Calculated properties

Crystal & Space group & System & Functional & Remark & Result \\
\hline
orthorhombic phosphorus & Cmce & A17 type, a < c < b, [001] tensile loading with all other stress components relaxed & r²SCAN+rVV10 & this method missed its lab check & ideal tensile strength (first peak of the true stress) 8.47 GPa; ratio of the ideal strength to the Young's modulus 0.165 \\
a free-standing (101) film of 6 cation layers cut from rutile (P42/mnm) GeO2 & - & 2×1 cell, with 2 NH3 taken up on each face per 46 Å² cell & one-shot HSE06 on r²SCAN+rVV10 orbitals and geometries & not checked against measurements; sensitive to the arrangement of H; the k-mesh can miss a band edge & electron affinity (from the bulk band edge, mean of both faces) 3.03 eV \\
cubic AlOs & Pm$\bar{3}$m & Au diffusion by exchange with a vacancy, occupying the Al lattice site, associated with a missing Al atom & RPBE on r²SCAN geometries & not checked against measurements; a lower, disordered structure isn't counted; in the lowest pair an atom of Os has filled the Al vacancy and left its own site empty & solute-vacancy binding energy (positive if they attract) 0.64 eV \\
a bilayer of α-In2Se3-type In2S3 (fourfold side up) on α-In2Se3-type In2S3 (fourfold side down) sliding from AbBcA BaCcB to AbBcA CbAaC stacking & - & sites lettered from the bottom, anions in capitals & rev-vdW-DF2 & not checked against measurements; a layer's own planes slip at some shifts, so it may keep its form only by symmetry; this method probably binds layers somewhat too strongly & interlayer binding energy 16.74 meV/Å² \\
the gas-phase dissociative electron attachment e⁻ + SeMe(NHtBu) → Se(NHtBu)⁻ + CH3 & - & - & CCSD(T)//ωB97X-D3(BJ) & not checked against measurements & thermochemical threshold energy at 0 K 0.83 eV \\
Cl_O-doped rutile-type GeO$_2$ (P42/mnm) at 1.04% O-site occupancy (7.5×10^20 cm^-3) & - & non-SOC calculation, ordered array of neutral impurities, host at its undoped r2SCAN lattice constants & LAK on r²SCAN geometries & not checked against measurements & Fermi level above the conduction band edge (undoped host with as many electrons in jellium) 0.874 eV \\
amorphous In-Ga oxide (In:Ga = 1:5) & - & Ga atom (bonded to 5 O and 1 H; to 6 O without the defect; 2.07 Å from the defect) at an O vacancy holding two H (charge 0; as two H on metals; the missing O was bonded to 3 Ga; nearest metals Ga at 2.0 Å, Ga at 2.1 Å, Ga at 2.5 Å, Ga at 3.4 Å and In at 3.5 Å) & r2SCAN meta-GGA & such values missed their lab check; a learned potential made the glass; the sign means little, as η is near 1 & quadrupole coupling C_Q of ⁷¹Ga 10.6 MHz; field-gradient asymmetry η 0.92 \\
gas-phase dissociation W(CO)5(thf)⁻ (in loosely held pieces) → W(CO)5⁻ + THF & - & thf: tetrahydrofuran & ωB97M-V//ωB97X-D3(BJ) & not checked against measurements & dissociation energy at 0 K 0.26 eV \\
hexagonal niobium diboride & P6/mmm & Pd$_{\mathrm{Nb}}$ & RPBE on r²SCAN geometries & not checked against measurements & solution energy (against bulk Pd and bulk Nb) 2.86 eV \\
orthorhombic (Pca2_1) HfO$_2$(001) ferroelectric capacitor with Zr(0001) electrodes at zero bias & - & film thickness: 8 cation planes, electrodes: hcp Zr strained to the film, interfaces: abrupt, single domain, P reference: cubic fluorite & r²SCAN+rVV10 & not checked against measurements & lower principal strain of the electrode to fit the film (positive if tensile) -7.1 %; higher principal strain of the electrode to fit the film (positive if tensile) -6.8 % \\
hydroxylated wurtzite ZnO(0001) with 5.6 bridging OH/nm² & - & reaction O-SnMe(NMe2)2* + H2O → O-SnMe(NMe2)(OH)* + HNMe2 (co-reactant's ligand exchange; following O-H* + SnMe(NMe2)3 → O-SnMe(NMe2)2* + HNMe2; the grafted Sn is bonded to one O and one OH of the surface), 1.08 nm² surface cell & transition-state theory on rev-vdW-DF2//r²SCAN+rVV10 & r2SCAN+rVV10 missed its lab check on barriers; a barrierless path may exist; a higher saddle may lie on the way; the polar slab has an unscreened field; the reference surface relaxed to a lower form; the surface rearranged as it relaxed & log10 of the rate of crossing the barrier in s⁻¹ (from the gas at 1 Torr, per free site, 400 °C) 4.7; log10 of the rate constant of crossing the barrier in s⁻¹ (from an intermediate, 100 °C) -3.8; log10 of the rate constant of crossing the barrier in s⁻¹ (from an intermediate, 200 °C) -0.1; log10 of the rate constant of crossing the barrier in s⁻¹ (from an intermediate, 300 °C) 2.3; log10 of the rate constant of crossing the barrier in s⁻¹ (from an intermediate, 400 °C) 4.1 \\
restructured clean m-ZrO$_2$(001) after adsorption of 2.8 HF molecules per nm² & - & 1.07 nm² surface cell & r²SCAN+rVV10 & a rebuilt layer, which a real surface needn't reach; from a provisional projection & mean ICOHP of the intact back bonds to O before the modification (surface Zr bonded to 1 F of the added atoms) -4.70 eV; mean ICOHP of the intact back bonds to O after the modification (surface Zr bonded to 1 F of the added atoms) -4.19 eV \\